Relaxed structures from a DFT study of these cases:
- a Ga dangling bond (backed by two As and one O) with Si in place of the Ga near the interface of Al2O3 on Ga-terminated GaAs(001)
- a Ga dangling bond (backed by two As and one O) near the interface of Al2O3 on Ga-terminated GaAs(001)

They can include metastable forms and reference structures, such as a clean host or a free molecule. Learned potentials proposed many of the starting structures, and made any amorphous part.

A periodic cell (Al56As48Ga55HO95Si, charge -2), relaxed in HSE06:
256
Lattice="11.3358 0 0 0 11.3358 0 -0.0466 0.1965 31.2178" pbc="T T T"
Ga 8.669 8.7 0.147
O 1.706 4.061 0.239
Ga 2.574 8.829 0.221
Ga 8.164 2.755 0.252
Ga 5.807 5.505 0.308
Ga 0.14 11.261 0.31
Ga 5.264 0.475 0.483
Ga 2.858 2.903 0.977
As 9.816 4.3 1.373
As 1.258 7.157 1.455
As 7.071 7.269 1.477
As 4.104 10.056 1.698
As 9.898 10.06 1.727
As 1.339 1.331 1.922
As 6.964 1.468 1.863
As 4.37 4.45 1.935
Ga 8.464 5.744 2.913
Ga 11.218 2.973 2.985
Ga 2.693 5.855 3.02
Ga 11.3 8.536 3.043
Ga 5.613 8.606 2.997
Ga 8.453 0.05 3.185
Ga 5.701 2.973 3.321
Ga 2.791 11.344 3.303
As 1.331 4.359 4.43
As 9.854 7.13 4.433
As 4.162 7.229 4.445
As 9.847 1.567 4.494
As 7.005 9.963 4.514
As 4.21 1.514 4.603
As 7.138 4.435 4.557
As 1.323 9.919 4.578
Ga 11.263 0.105 5.908
Ga 2.742 2.959 5.928
Ga 5.588 5.803 5.887
Ga 11.275 5.756 5.898
Ga 8.451 8.545 5.904
Ga 5.635 0.081 5.977
Ga 8.477 2.953 5.972
Ga 2.791 8.575 5.975
As 1.345 1.512 7.332
As 4.189 4.368 7.322
As 7.009 7.175 7.332
As 9.858 10.004 7.314
As 7.046 1.526 7.361
As 9.887 4.359 7.362
As 1.357 7.156 7.35
As 4.201 10.008 7.364
Ga 2.776 0.1 8.763
Ga 8.466 0.088 8.762
Ga 5.597 2.942 8.766
Ga 11.278 2.924 8.773
Ga 2.781 5.761 8.78
Ga 8.433 5.766 8.756
Ga 5.621 8.594 8.778
Ga 11.291 8.611 8.768
As 4.2 1.496 10.172
As 9.867 1.506 10.188
As 1.355 4.338 10.165
As 7.017 4.364 10.18
As 4.186 7.202 10.187
As 9.851 7.187 10.153
As 1.381 10.022 10.2
As 7.058 10.003 10.159
Ga 11.308 0.118 11.629
Ga 2.757 2.908 11.568
Ga 8.416 2.909 11.598
Ga 5.611 5.805 11.614
Ga 11.277 5.782 11.57
Ga 8.462 8.598 11.604
Ga 5.645 11.398 11.583
Ga 2.792 8.611 11.669
As 4.143 4.359 12.927
As 6.994 1.502 13.008
As 9.855 4.352 12.967
As 1.338 7.157 13.026
As 7.014 7.248 13.036
As 9.904 10.001 13.007
As 1.378 1.542 13.057
As 4.286 10.001 13.064
Ga 2.91 0.16 14.431
Ga 5.492 2.976 14.377
Ga 11.295 3.036 14.45
Ga 2.798 5.709 14.441
Ga 8.423 5.766 14.362
Ga 8.447 11.409 14.365
Ga -0.014 8.611 14.466
Ga 5.685 8.628 14.647
As 6.863 4.441 15.694
As 9.892 1.514 15.757
As 9.824 7.14 15.826
As 1.642 9.919 15.776
As 4.093 1.698 15.949
As 4.306 6.91 15.893
As 1.368 4.377 15.972
As 7.208 10.097 15.982
Ga 0.233 0.172 16.933
Ga 8.171 2.84 16.892
Ga 5.78 0.393 17.144
Si 5.223 5.182 17.256
Ga 0.106 6.056 17.311
Ga 2.849 8.2 17.347
Ga 8.408 8.301 17.438
Ga 2.362 2.724 17.553
O 6.955 1.738 17.897
O 1.062 7.643 17.9
O 6.748 8.056 18.002
O 1.257 1.254 18.165
O 11.037 10.512 18.399
O 8.61 3.649 18.466
O 4.696 11.178 18.511
O 9.73 8.099 18.835
O 4.041 8.374 18.766
O 11.145 5.089 18.882
Al 0.155 8.856 18.89
O 2.704 3.76 19.117
Al 7.432 2.404 19.514
Al 6.004 7.8 19.538
O 1.838 9.918 19.482
Al 0.922 11.438 19.572
Al 9.876 3.878 19.695
Al 5.155 0.463 20.011
Al 1.21 4.71 20.003
Al 3.451 9.493 19.97
Al 4.345 3.686 20.056
O 6.252 3.748 20.088
O 7.557 6.956 20.24
O 6.846 0.632 20.328
O 0.201 3.139 20.31
O 1.946 6.413 20.348
O 9.001 2.288 20.353
O 5.243 6.342 20.384
Al 9.077 7.72 20.485
O 4.342 1.971 20.604
O 6.054 9.279 20.64
Al 6.998 5.351 20.727
O 0.01 8.535 20.682
O 10.826 11.296 20.801
O 8.943 4.891 20.876
O 1.763 0.959 21.009
Al 3.603 6.532 21.026
O 8.774 9.36 21.125
O 4.081 10.833 21.117
O 3.513 4.624 21.311
O 3.638 8.334 21.337
Al 7.346 10.461 21.268
Al 9.674 1.141 21.381
Al 0.626 6.997 21.448
O 0.263 5.228 21.626
Al 10.427 9.786 21.611
Al 0.844 2.295 21.68
Al 3.342 1.055 21.753
O 9.915 7.118 22.07
Al 5.014 9.217 22.231
O 8.537 0.233 22.268
Al 9.916 5.26 22.363
O 6.745 5.241 22.514
O 10.726 1.873 22.629
O 2.13 2.832 22.789
O 6.446 10.328 22.91
Al 3.104 4.47 23.037
O 3.576 6.437 22.968
O 1.079 7.632 23.047
O 6.019 7.866 23.097
O 6.672 2.113 23.272
O 8.989 3.869 23.34
O 10.769 9.697 23.348
O 3.978 0.844 23.407
Al 5.422 6.168 23.363
Al 7.192 3.818 23.483
O 3.731 9.392 23.639
O 4.716 4.297 23.704
Al 2.707 7.865 23.726
Al 7.635 0.358 23.782
Al 10.663 7.595 23.815
Al 9.816 2.485 24.017
O 10.631 5.806 24.013
Al 7.112 8.894 24.103
O 1.495 0.724 24.24
Al 5.311 1.643 24.254
Al 3.079 10.892 24.449
Al 0.383 10.709 24.474
Al 1.546 2.609 24.585
O 2.092 4.441 24.559
O 8.236 10.203 24.603
O 8.787 7.819 24.694
O 8.754 1.406 24.861
O 11.164 3.098 24.954
O 5.323 6.265 25.121
O 1.753 9.76 25.052
O 6.404 0.519 25.222
O 6.856 4.212 25.169
Al 10.886 4.814 25.387
Al 5.052 4.438 25.478
O 2.36 7.204 25.452
Al 9.502 9.387 25.48
O 4.698 2.629 25.558
O 11.037 8.164 25.564
O 6.119 8.961 25.655
O 10.607 10.794 25.824
O 3.983 11.399 25.923
Al 2.273 5.479 25.991
Al 1.358 8.477 26.194
O 9.42 5.136 26.34
Al 7.78 1.166 26.419
O 2.023 2.297 26.361
Al 5.875 7.336 26.36
Al 5.643 10.538 26.364
Al 8.989 7.119 26.491
Al 3.691 1.717 26.602
Al 7.64 4.583 26.708
O 3.756 4.875 26.676
O 0.652 5.243 26.717
O 7.372 6.519 26.836
O 7.926 2.788 27.058
O 8.911 8.927 27.094
O 4.621 7.247 27.598
Al 10.529 11.082 27.55
O 6.673 11.505 27.617
O 2.085 9.016 27.744
O 9.07 0.685 27.808
Al 0.863 2.298 27.754
O 6.056 4.544 27.774
O 4.824 9.855 27.843
O 0.691 0.558 28.014
O 10.682 3.166 27.983
O 9.968 6.924 27.987
Al 10.422 5.183 28.074
O 4.345 1.681 28.216
Al 4.514 5.552 28.269
Al 9.025 2.66 28.429
Al 3.742 8.556 28.379
O 11.013 9.71 28.521
O 8.639 4.523 28.738
Al 9.672 8.55 28.754
Al 4.844 11.329 28.762
Al 1.424 10.356 28.904
O 1.861 2.834 29.102
O 3.081 5.352 29.177
Al 7.702 11.463 29.207
Al 6.963 4.872 29.265
O 3.023 11.293 29.274
Al 3.13 1.714 29.525
O 0.118 5.35 29.56
O 5.714 6.051 29.716
O 8.423 9.849 29.706
Al 1.722 4.565 29.789
O 8.302 1.855 29.877
O 3.509 8.486 30.054
O 6.016 11.46 30.079
H 10.787 0.978 30.395
O 9.785 7.727 30.454
O 1.184 10.157 30.692
O 6.907 4.228 30.895
O 3.928 1.965 31.048
Ga 10.866 6.259 31.118
